Calculated properties

## GaPd2Zr (P6_3/mmc, No. 194)
MACE-MPA-0 (machine-learned potential) results
remark: without LO-TO splitting
highest-frequency Γ mode without LO–TO splitting: 205 cm^-1

## Al4SiC4 (P63mc), +2% uniaxial strain along [1-100]
hybrid DFT (HSE06) results
mean transverse strain ε_trans: -0.391 %

## ordered Mg0.5Hg0.5GeAs2 (I-4, No. 82)
r²SCAN+D3(BJ) results
ΔE_f: -0.17 eV/atom

## Zn5HgS3Te3 (P3m1, No. 156)
r²SCAN+D4 results
calculated band gap E_g: 0.00 eV

## BiTeF (P3m1), +1.6% uniaxial strain along [11-20]
r²SCAN+D3(BJ) results
softest optical mode frequency at q = 0 (negative if unstable): 65.88 cm^-1

## InAuS2 (R-3m, No. 166)
DFT (LDA) results
volume per atom: 22.8 A^3/atom

## ordered K0.5Na0.5ZnAs (P-3m1, No. 164)
SOGGA results
volume per atom: 23.2 A^3/atom

## LiHSe (Cc, No. 9), -0.8% [001] uniaxial strain
hybrid DFT (HSE06) results
volume per atom: 18.3 A^3/atom